{"formula": "ZnAl2GeN4", "sg": "I-42m", "xc": "r2SCAN+rVV10", "density ρ [g cm⁻³]": 4.77, "decomposition energy (negative if stable) [meV per atom]": 9, "atomization energy per atom [eV/atom]": 5.08}
{"formula": "AgCu2SbTe4", "sg": "I-4", "xc": "r2SCAN+rVV10", "density ρ [g cm⁻³]": 6.19, "decomposition energy (negative if stable) [meV per atom]": 50, "atomization energy per atom [eV/atom]": 3.05, "N(EF) [per eV per atom]": 0.29}
{"formula": "YPdGa", "sg": "Pnma", "xc": "r²SCAN", "density ρ [g cm⁻³]": 7.48, "decomposition energy (negative if stable) [meV per atom]": -44, "atomization energy per atom [eV/atom]": 4.64, "N(EF) [per eV per atom]": 0.56}
{"formula": "Cs3BAs2", "sg": "C2/c", "xc": "r2SCAN+rVV10", "density ρ [g cm⁻³]": 4.04, "decomposition energy (negative if stable) [meV per atom]": -53, "atomization energy per atom [eV/atom]": 3.01, "measured": "Cs3BAs2 (monoclinic): density 3.929 g/cm³ (single crystal, X-ray density)"}
{"formula": "Ti3W2MoB4", "sg": "Amm2", "xc": "r²SCAN", "density ρ [g cm⁻³]": 9.48, "decomposition energy (negative if stable) [meV per atom]": 31, "atomization energy per atom [eV/atom]": 6.73, "N(EF) [per eV per atom]": 0.26}
{"formula": "C15 ZrIr2", "xc": "r²SCAN", "density ρ [g cm⁻³]": 15.69, "decomposition energy (negative if stable) [meV per atom]": 117, "atomization energy per atom [eV/atom]": 7.39, "N(EF) [per eV per atom]": 0.88}
{"formula": "As2TeSe2", "sg": "C2/m", "xc": "r²SCAN", "density ρ [g cm⁻³]": 5.24, "decomposition energy (negative if stable) [meV per atom]": 14, "atomization energy per atom [eV/atom]": 2.70}
{"formula": "MgFeIr", "sg": "P4mm", "xc": "r²SCAN", "density ρ [g cm⁻³]": 10.55, "decomposition energy (negative if stable) [meV per atom]": 117, "atomization energy per atom [eV/atom]": 4.67, "N(EF) [per eV per atom]": 0.31}